Simulation summary

* bare Ge(100), with buckled dimers (p(2×2)), one impact of a neutral 50 eV Ar atom, incident along the normal, on a line that passes 0.78 Å from Ge 3.0 Å below the top and 1.28 Å from Ge 4.4 Å below the top, slab at 0 K, depths below the host's highest atom, negative above it: r2SCAN molecular dynamics (remark: one trajectory, not a mean) depth coordinate of the projectile at time 0.8 fs -2.27 angstrom, depth coordinate of the projectile at time 5 fs -1.62 angstrom, depth coordinate of the projectile at time 9.2 fs -0.97 angstrom, depth coordinate of the projectile at time 13.4 fs -0.32 angstrom, depth coordinate of the projectile at time 17.6 fs 0.33 angstrom, depth coordinate of the projectile at time 22 fs 0.98 angstrom
* α-quartz SiO₂(0001), 9.7 geminal silanols/nm², after OH → Cl exchange of 6.3 per nm², one impact of a neutral 50 eV Ar atom, θ = 0°, aim point 0.1 Å from the topmost Si atom, impact parameters 1.97 Å to Cl at 2.7 Å above the top and 1.32 Å to H at 1.7 Å above the top, T = 0 K, depth positive below the host's topmost atom and negative above: r2SCAN molecular dynamics (remark: one trajectory, not a mean) depth coordinate of the projectile at time 26.5 fs -1.97 angstrom, depth coordinate of the projectile at time 30.9 fs -1.34 angstrom, depth coordinate of the projectile at time 39.8 fs -0.35 angstrom, depth coordinate of the projectile at time 87.7 fs -0.02 angstrom, depth coordinate of the projectile at time 209 fs -0.85 angstrom, depth coordinate of the projectile at time 331 fs -2.40 angstrom
* bare (100)-oriented TiN surface, one impact of a neutral 25 eV H atom, at normal incidence, trajectory 1.08 Å from the outermost N and 1.12 Å from Ti lying 0.2 Å below the top, 0 K substrate, depths referenced to the uppermost host atom, positive downward, negative above it: r2SCAN molecular dynamics (remark: the slab is thin for this impact; one trajectory, not a mean; leaves out the loss to the electrons, which may be larger) depth coordinate of the projectile at time 5.7 fs 1.11 angstrom, depth coordinate of the projectile at time 6.8 fs 1.73 angstrom, depth coordinate of the projectile at time 19.5 fs 5.11 angstrom, depth coordinate of the projectile at time 25.6 fs 6.43 angstrom, depth coordinate of the projectile at time 33.3 fs 6.96 angstrom, depth coordinate of the projectile at time 49.1 fs 5.38 angstrom
* Si(100)-(2×1):H with one H per dimer Si atom, one impact of a neutral 50 eV Ar atom, off-normal angle 55°, line of incidence missing H at 1.4 Å above the top by 1.74 Å and H at 1.4 Å above the top by 0.54 Å, substrate at 0 K, z measured downward from the highest host atom, z < 0 above: r2SCAN molecular dynamics (remark: one trajectory, not a mean) depth coordinate of the projectile at time 175.2 fs -4.09 angstrom